## a-In–Ga–Zn–O with cation ratio In:Ga:Zn = 2:1:3, O atom (bonded to 1 In, 1 Ga and 1 Zn; 3.96 Å from the defect) at interstitial H (charge +1; as a hydroxyl; nearest metals Zn at 2.4 Å, Zn at 2.5 Å, Zn at 2.6 Å, Ga at 2.9 Å and Zn at 3.2 Å)
DFT (r2SCAN) results
remark: such values missed their lab check; a learned potential made the glass; includes a lasting rearrangement of the glass
¹⁷O quadrupolar coupling constant C_Q: 5.95 MHz
electric-field-gradient (EFG) asymmetry η: 0.72

## Zn-site-doped ZnTe (F-43m) with 2.8×10²⁰ Al atoms per cm³ (1.56% of that sublattice), non-SOC calculation, ordered array of charge-neutral dopants, undoped r2SCAN+rVV10 cell parameters
TASK on r2SCAN geometries results
remark: the same calculation in HSE06 missed its lab check
ΔEBM (pristine host, rigid-band model, equal electron density): 0.432 eV
rigid-band electron optical effective mass of the undoped host at equal carrier density: 0.251 m₀
unscreened plasma energy of the undoped host in the rigid-band approximation at the same electron concentration: 1.24 eV

## Cl in the Σ19 (331)[1-10] symmetrical tilt grain boundary of fcc Cu, replacing Cu, 0.9 solute atoms per nm²
LAK + Landauer transport results
remark: the same calculation in r2SCAN missed its lab check on pure metals' clean boundaries; may not be converged
change in specific resistance relative to the clean grain boundary: 0.125 fΩ m²
area-specific resistance: 0.389 fΩ m²
mean electron reflectance: 31.0 %
ballistic Landauer conductance per unit area: 0.7966 ×10¹⁵ S/m²

## initially clean Rh(111) after adsorption of 8.0 I atoms per nm², reaction HI(g) → I(surface) + 1/2 H2(g), surface area of 0.75 nm² per cell
RPBE//r2SCAN+rVV10 results
remark: r2SCAN+rVV10 missed its lab check; r2SCAN+rVV10's magnetism here may be an artefact
integral reaction energy at this coverage, averaged from zero coverage: -0.69 eV